With AM05, we obtain for a (110)-oriented CaCuO2 surface [Cmmm, no. 65] (8.1 Å thick film) a work function of 5.60 eV.
Calculations on KMg3ZnBi3 [R3m] with r2SCAN yield a volume of 31.2 Å³ per atom.
With r2SCAN, we obtain for a neutral Zn vacancy in Pd8Zn2P [P4/mmm] (44-atom cell) a density of states within about 0.4 eV of the Fermi level of 0.676 states/eV per atom.
With vdW-DF2, we obtain for a (100)-oriented Ta2SnSe4 surface [Imm2, no. 44] (5.1 Å thick film) a density of states within about 0.2 eV of the Fermi level of 0.408 states/eV per atom.
Calculations on C substituting for As (site 5 of 8) in In2Ga3Al3As8 [R3m] (12.5% C) with HSE06 yield a calculated gap between filled and empty levels of 0.000 eV.
With PBEsol, we obtain for a neutral Te vacancy (site 5 of 6) in Zn7SeTe6 [R3m] (42-atom cell) a calculated widest gap near the Fermi level of 0.672 eV and a calculated gap between filled and empty levels of 0.672 eV.
With r2SCAN, we obtain for the point defect V_{Mg}^0 in MgAl2Se4 [I-4, no. 82] (35 atoms per supercell) a net spin moment of the cell of 2 μB and a largest spin moment on one atom of 0.253 μB.
With EV93, we obtain for a two-dimensional (2D) nanosheet of BSe [P-3m1, no. 164] (N = 3 layers) an ionization energy of 4.80 eV.